CuZrSi [Pnma] / r²SCAN / unscreened plasma energy of free electrons 3.15 eV / least unscreened plasma energy over polarisations 2.72 eV / lowest plasmon 17.87 eV / sunlight absorbed by an opaque piece 49 % / daylight through a 10 nm film 24 % / width of hyperbolic range 0.00 eV